First-principles data

At the RPBE//r2SCAN+rVV10 level, hydroxylated monoclinic HfO2(-111) with terminal and bridging OH coverages of 2.3 and 2.3 per nm², in which 4.6 OH per nm² have been replaced by Cl (1.31 nm² slab cell) shows a shift of the vacuum level from the unmodified surface (against the potential deep in the slab) of 1.05 eV.

At the HSE06//r2SCAN+rVV10 level, initially bare Si0.5Ge0.5(100), with buckled dimers (p(2×2)), after adsorbing 9.8 F per nm² (1.23 nm² slab cell) (remark: a rebuilt layer, which a real surface needn't reach; one random arrangement of the alloy; r2SCAN+rVV10 missed its lab check on level shifts) shows a shift of the vacuum level from the unmodified surface (against the potential deep in the slab) of 1.00 eV.

At the rev-vdW-DF2//r2SCAN+rVV10 level, H-terminated Si(111) (one H per top Si atom) with 2.6 H per nm² replaced by I (1.15 nm² slab cell) (remark: r2SCAN+rVV10 missed its lab check on level shifts) shows a shift of the vacuum level from the unmodified surface (against the potential deep in the slab) of 0.35 eV.

According to HSE06//r2SCAN+rVV10, initially clean amorphous Al2O3 after adsorption of 5.4 HF/nm² (1.11 nm² slab cell) (remark: a rebuilt layer, which a real surface needn't reach; one patch of a glass that a learned potential made; the slab may be too thin) has a shift of the vacuum level from the unmodified surface (against the potential deep in the slab) of -0.91 eV.

At the RPBE//r2SCAN+rVV10 level, initially bare α-quartz SiO2(0001), closed by siloxane bridges, after adsorbing 4.9 HBr per nm² (1.44 nm² cell) (remark: a rebuilt layer, which a real surface needn't reach) shows a shift of the vacuum level from the unmodified surface (against the potential deep in the slab) of -0.66 eV.

At the HSE06//r2SCAN+rVV10 level, H adsorbed on clean InP(110), coverage 5.4 nm⁻² (1.47 nm² slab cell) (remark: r2SCAN+rVV10 missed its lab check on level shifts) shows a shift of the vacuum level from the unmodified surface (against the potential deep in the slab) of -0.28 eV.

At the rev-vdW-DF2//r2SCAN+rVV10 level, rearranged OH-terminated amorphous InGaZnO4 with 3.4 OH/nm² replaced by F (1.16 nm² slab cell) (remark: one patch of a glass that a learned potential made) shows a shift of the vacuum level from the unmodified surface (against the potential deep in the slab) of 0.93 eV.

According to RPBE//r2SCAN+rVV10, anatase TiO2(001) bearing 4.7 terminal OH groups per nm², after uptake of 1.6 HCl per nm² (1.28 nm² slab cell) has a shift of the vacuum level from the unmodified surface (against the potential deep in the slab) of -0.10 eV.

According to RPBE//r2SCAN+rVV10, monolayer MoS2, after replacing 11.5 S per nm² by O (1.40 nm² cell) has a shift of the vacuum level from the unmodified surface (against the potential deep in the slab) of 1.38 eV.

At the rev-vdW-DF2//r2SCAN+rVV10 level, Ge(100) slab with O surface coverage of 1.6 atoms per square nanometre, built from the bare p(2×2) surface with buckled dimers (1.28 nm² slab cell) (remark: a rebuilt layer, which a real surface needn't reach; r2SCAN+rVV10 missed its lab check on level shifts) shows a shift of the vacuum level from the unmodified surface (against the potential deep in the slab) of 0.21 eV.

At the HSE06//r2SCAN+rVV10 level, a rearranged form of fluorinated monoclinic ZrO2(-111), with F, after adsorbing 1.5 HF per nm² (1.33 nm² cell) shows a shift of the vacuum level from the unmodified surface (against the potential deep in the slab) of -0.05 eV.

According to r2SCAN+rVV10, 4H-SiC(0001), with one H on each top Si atom, after replacing 3.1 H per nm² by F (0.98 nm² slab cell) (remark: on the hexagonally stacked one of this polytype's two terraces; this method missed its lab check on level shifts) has a shift of the vacuum level from the unmodified surface (against the potential deep in the slab) of 0.55 eV.

At the rev-vdW-DF2//r2SCAN+rVV10 level, β-Si3N4(10-10) after 6.0 exchange reactions per nm² on the bare surface, each replacing 2 N with 3 O (1.32 nm² slab cell) (remark: the slab may be too thin) shows a shift of the vacuum level from the unmodified surface (against the potential deep in the slab) of -0.56 eV.

According to r2SCAN+rVV10, AlN(0001), with NH2 on three in four of the top Al atoms and NH3 on the rest, after adsorbing 8.0 HF per nm² (1.00 nm² cell) (remark: the polar slab has an unscreened field) has a shift of the vacuum level from the unmodified surface (against the potential deep in the slab) of 0.83 eV.

At the rev-vdW-DF2//r2SCAN+rVV10 level, the hydroxylated (0001) surface of wurtzite ZnO with 5.6 nm⁻² bridging OH, after Cl-for-OH exchange of 5.5 nm⁻² (1.08 nm² slab cell) (remark: the polar slab has an unscreened field) shows a shift of the vacuum level from the unmodified surface (against the potential deep in the slab) of 2.93 eV.

According to r2SCAN+rVV10, a rearranged bare (010)-oriented beta-Ga2O3 surface that has adsorbed 0.7 × 10¹⁴ HF molecules/cm² (1.37 nm² slab cell) (remark: a rebuilt layer, which a real surface needn't reach) has a shift of the vacuum level from the unmodified surface (against the potential deep in the slab) of -0.29 eV.